[RS-DDH] cristobalite-type boron arsenate (I-4), +1.2% biaxial strain in the (110) plane: calculated Eg (direct) = 8.676 eV
[HISS] CdZn2Se3 (Imm2), at 2 GPa: calculated Eg (direct) = 2.502 eV
[HSE] InAl4Sb5 (R3m): calculated Eg (direct) = 1.482 eV
[TPSSh] KLiCdS2 (P3m1): calculated Eg (direct) = 2.478 eV